Simulation summary

compound, space group, functional, result
Ti6CuGa2, "P-62m, No. 189", DFT (PBEsol), volume 15.7 Å³ per atom
Os4Ni5, "I4/mmm, No. 139", DFT (PBEsol), density of states within about 0.2 eV of the Fermi level 1.208 states/eV per atom; shear modulus (Hill average) 141.3 GPa; Young's modulus (Hill average) 366.5 GPa; elastic constant C11 508.6 GPa; elastic constant C12 145.7 GPa; elastic constant C13 228.8 GPa